| Formula | Space group | Method | Remark | Energy of mixing from BeHF and MgHF in the I212121 structure [meV/atom] |
|---|---|---|---|---|
| Mg3BeH4F4 | C2 | r2SCAN | doubtful: the cell and its end members may not have kept one structure | 2.431 |